First-principles data

We ran DFT-LDA on Al2Se2Te quintuple layer of α-In2Se3 type (Te-Al-Se-Al-Se from the top) (AbBaC-stacked polar form on the polar form's lattice, the polar form being the one with its fourfold metal below) (remark: not checked against measurements; the gap closes away from the polar form, so it's sensitive to the k-mesh) and found that its relative energy (polar phase set to zero) is 10.61 meV per 5-atom cell. We ran r²SCAN+rVV10 on In2S2Se quintuple layer of α-In2Se3 type (Se-In-S-In-S from the top) (the polar form is the one with its fourfold metal below, in a form with sixfold metals and the middle anion off-centre, on its own relaxed lattice) (remark: not checked against measurements) and found that its relative energy (polar phase set to zero) is -11.94 meV per 5-atom cell. We ran r2SCAN meta-GGA on an α-In2Se3-type monolayer of Ga2S2Se (S-Ga-Se-Ga-S from the bottom) (in a form that is polar, but stacked as AbBaC, on the polar form's lattice) (remark: not checked against measurements) and found that its relative energy (polar phase set to zero) is -0.03 meV per 5-atom cell. When α-In2Se3-type monolayer In2SeTe2 (Te-In-Se-In-Te, bottom to top) (in a form that is polar, but stacked as AbBaC, on the polar form's lattice) is calculated with r2SCAN meta-GGA (remark: not checked against measurements), the relative energy (polar phase set to zero) is 12.78 meV per 5-atom cell. When an α-In2Se3-type monolayer of AlInTe3 (Te-Al-Te-In-Te from the bottom) (the polar form is the one with its fourfold metal below, in a form with sixfold metals and the middle anion centred (AbCaB), on the polar form's lattice) is calculated with DFT (PBEsol) (remark: not checked against measurements; the gap closes away from the polar form, so it's sensitive to the k-mesh), the relative energy (polar phase set to zero) is 134.44 meV per 5-atom cell. We ran DFT-LDA on an α-In2Se3-type monolayer of AlGaSe3 (Se-Al-Se-Ga-Se from the bottom) (the polar form is the one with its fourfold metal below, in a form with sixfold metals and the middle anion off-centre, on the polar form's lattice) (remark: not checked against measurements) and found that its relative energy (polar phase set to zero) is -98.57 meV per 5-atom cell.